Rb4Ac3PuTe8 (space group #166) | r2SCAN+rVV10 | electrons per atom (filled shells, Rb 4p): 6.0 | band centre from the valence band top (filled shells, Rb 4p): -10.99 eV | electrons per atom (filled shells, Ac 6d): 1.8 | electrons per atom (filled shells, Ac 5f): 0.4 | band centre from the valence band top (filled shells, Ac 5f): -2.21 eV | electrons per atom (filled shells, Pu 6d): 2.0
Ti2MnFePt2Al2 (space group #115) | r2SCAN | log moment slope with log volume: 1.85 | hydrostatic bulk modulus: 196 GPa
Cs2Co3FeF12 (space group #166) | r2SCAN+U | quadrupole coupling size (Co): 113 MHz | highest NQR line (Co): 22.8 MHz | field gradient Vzz (Fe): 0.67 ×10²¹ V/m² | field gradient's asymmetry (Fe): 0.00
HfVInC (space group #186) | r2SCAN | mean Bader basin volume (Hf): 13.9 Å³ | mean Bader basin volume (V): 10.6 Å³ | mean Bader basin volume (In): 24.8 Å³ | mean Bader basin volume (C): 12.8 Å³
Sr7Y6SeF30 (space group #148) | r2SCAN shifted to the HSE06 gap | onset of direct absorption at 1 per μm: 6.44 eV | calculated onset above band gap: 0.00 eV | onset of direct absorption at 10 per μm: 6.44 eV | direct absorption at 589 nm: 0.00 per μm | efficiency of an ideal solar cell 0.5 μm thick by direct absorption: 0.0 %
Ca3Zn (space group #62) | r2SCAN | mean Bader basin volume (Ca): 22.6 Å³ | mean Bader basin volume (Zn): 69.9 Å³
ZrPtZn11 (space group #12) | r2SCAN | bulk modulus: 116 GPa
Li2TlAlTe4 (space group #82) | r2SCAN + spin-orbit coupling | valence split off energy: 0.83 eV | valence spin splitting: 0.00 meV | conduction spin splitting: 7 meV | conduction spin splitting coefficient α: 0.25 eV Å